DFT results

## the reaction Sc(MeCp)3* → Sc(cyclo[C(CH2)CHCHCHCH])(MeCp)2* + H* on Sc/Si-terminated ScSi(010) (axes c < a < b)
harmonic transition-state theory on r²SCAN+rVV10//rev-vdW-DF2 results
remark: the same calculation in rev-vdW-DF2 missed its lab check on barriers; an adsorbate's ring lies on the surface, and has nearly left its metal
log10 of the reverse rate constant in s⁻¹ at 300 °C, per site at unit coverages: -4.8

## HCOOH* → HCO* + OH* on the Ru(10-15) surface with 1.8 (EtCp) nm⁻² preadsorbed, 1.69 nm² cell
harmonic transition-state theory on RPBE//rev-vdW-DF2 results
log10 of the reverse rate constant in s⁻¹ at 300 °C, per site at unit coverages: 2.0